PET-OMat-S (machine-learned potential) predicts that InPdBa (C2/m, monoclinic) has a GH of 12.91 GPa, a modulus of elasticity (Hill average) of 33.55 GPa, a Poisson's ratio (Voigt–Reuss–Hill average) of 0.299, a polycrystalline P-wave velocity of 2.634 km/s, a transverse wave speed cT in a polycrystalline solid of 1.409 km/s and a Debye temperature derived from elastic moduli of 149.9 K.

SevenNet-0 (machine-learned potential) gives Sn2SbTe4 (Fdd2) a GH of 7.33 GPa, a modulus of elasticity (Hill average) of 19.81 GPa, a frequency of the highest optical mode at Γ in the computed cell of 140.9 cm-1, a Poisson's ratio (Voigt–Reuss–Hill average) of 0.351, a polycrystalline P-wave velocity of 2.367 km/s and a transverse wave speed cT in a polycrystalline solid of 1.135 km/s.

PET-OMat-S (machine-learned potential) predicts that ordered Cu₂HgSn₀.₅Ge₀.₅S₄ (Amm2, orthorhombic) has a GH of 23.89 GPa, a modulus of elasticity (Hill average) of 63.72 GPa, a frequency of the highest optical mode at Γ in the computed cell of 344.2 cm-1, an enthalpy of mixing ΔH_mix from the I4̄2m end members Cu₂HgSnS₄ and Cu₂HgGeS₄ of 4.232 meV/atom, a Poisson's ratio (Voigt–Reuss–Hill average) of 0.334 and a polycrystalline P-wave velocity of 4.203 km/s.

SevenNet-0 (machine-learned potential) predicts that SrPtCuAl5 (Imm2) has a GH of 23.14 GPa, a modulus of elasticity (Hill average) of 63.45 GPa, a Poisson's ratio (Voigt–Reuss–Hill average) of 0.371, a polycrystalline P-wave velocity of 4.567 km/s, a transverse wave speed cT in a polycrystalline solid of 2.068 km/s and a Debye temperature derived from elastic moduli of 262.7 K.

PBEsol gives Nb₃AgO₈ (Cm, monoclinic) a GH of 42.53 GPa, a modulus of elasticity (Hill average) of 113.9 GPa and a Poisson's ratio (Voigt–Reuss–Hill average) of 0.339.

EAM (force field) gives Co₁₆MoFe (C2/m, monoclinic) a GH of 49.10 GPa, a modulus of elasticity (Hill average) of 134.1 GPa, a frequency of the highest optical mode at Γ in the computed cell of 306.5 cm-1, an enthalpy of mixing ΔH_mix from the I4/mmm end members FeCo₈ and MoCo₈ of 1.143 meV/atom, a Poisson's ratio (Voigt–Reuss–Hill average) of 0.366 and a polycrystalline P-wave velocity of 5.123 km/s.

SevenNet-0+D3(BJ) (machine-learned potential) gives ordered BaSn₀.₅Ge₀.₅O₃ (P2₁, monoclinic) a GH of 26.43 GPa, a modulus of elasticity (Hill average) of 68.05 GPa, a frequency of the highest optical mode at Γ in the computed cell of 746.3 cm-1, an enthalpy of mixing ΔH_mix from the P212121 end members BaGeO₃ and BaSnO₃ of 16.80 meV/atom, a Poisson's ratio (Voigt–Reuss–Hill average) of 0.287 and a polycrystalline P-wave velocity of 4.141 km/s.

MACE-MPA-0 (machine-learned potential) gives NbZr₅BC₄ (C2/m, monoclinic) a GH of 134.6 GPa, a modulus of elasticity (Hill average) of 334.8 GPa, a frequency of the highest optical mode at Γ in the computed cell of 587.4 cm-1, an enthalpy of mixing ΔH_mix from the C2/m end members Zr₅NbC₅ and Zr₅NbB₅ of -16.61 meV/atom, a Poisson's ratio (Voigt–Reuss–Hill average) of 0.244 and a polycrystalline P-wave velocity of 7.842 km/s.